Computed values

double perovskite MgLa2GeO6, Ag incorporated on the Mg sublattice (AgMg), 1 in 4 / r²SCAN / a-axis lattice constant: 5.582 angstrom / c: 13.40 angstrom / mean dopant-site bond length (CN = 6): 2.203 angstrom / atomic volume change ΔΩ/Ω0: 2.698 %
Si3CGe2 (P3m1) / r²SCAN / a-axis lattice constant: 3.655 angstrom / c: 9.059 angstrom / mass density: 3.827 g/cm^3 / average nearest-neighbor distance ⟨dNN⟩: 2.150 angstrom / shortest interatomic distance d_min: 1.903 angstrom
Mg3S2Se (Cc) / HSE06 / a-axis lattice constant: 7.050 angstrom / cell parameter along the b axis: 12.22 angstrom / c: 7.045 angstrom
Mg2InBi (Pmmn), Hg substituting for In, 1 in 8 / r²SCAN (remark: doubtful: the cells may differ in a second way, such as a distortion that only some of them made, so their differences needn't come from the stated change) / a-axis lattice constant: 5.319 angstrom / cell parameter along the b axis: 7.136 angstrom / c: 5.274 angstrom / mean dopant-site bond length (CN = 12): 3.302 angstrom
In2Sn (C2/m) / r²SCAN / a-axis lattice constant: 10.40 angstrom / cell parameter along the b axis: 4.642 angstrom / c: 6.768 angstrom / mass density: 7.203 g/cm^3 / average nearest-neighbor distance ⟨dNN⟩: 3.221 angstrom / β (conventional cell): 100.7 °
Ti2Pt3Ni3 (Pmmm), Mn incorporated on the Ti sublattice (MnTi), 1 in 8 / r²SCAN / a-axis lattice constant: 3.717 angstrom / cell parameter along the b axis: 3.794 angstrom / c: 7.538 angstrom / mean dopant-site bond length (CN = 12): 2.682 angstrom / atomic volume change ΔΩ/Ω0: -0.099 %
Ca3Mg7In4 (P-1), Y incorporated on the Ca sublattice (YCa) (18-fold site), 1 in 6 / r²SCAN / a-axis lattice constant: 4.778 angstrom / cell parameter along the b axis: 8.899 angstrom / c: 9.279 angstrom / mean dopant-site bond length (CN = 18): 3.737 angstrom / atomic volume change ΔΩ/Ω0: -1.500 %
aluminum (P4132) / r²SCAN / a-axis lattice constant: 6.901 angstrom / mass density: 2.727 g/cm^3 / average nearest-neighbor distance ⟨dNN⟩: 2.710 angstrom / shortest interatomic distance d_min: 2.633 angstrom [measured: Al (Fm-3m): density = 2.7 g/cm³ (cast)]